DFT results

At the DFT-PBEsol level, orthorhombic Ti4Hf4CN7 (space group Amm2) (at 10 GPa) shows a calculated E_gap of 0.0 eV.

According to HSE06@PBE, orthorhombic SnSi5 (space group Imm2) (at 2 GPa) has a calculated E_gap of 0.8 eV.